DFT results

We ran HISS on the (100) surface of SrCuMnGe2 in I-4m2 (8.4 Å film) and found that its magnetization M is 0.80 Bohr magnetons per atom.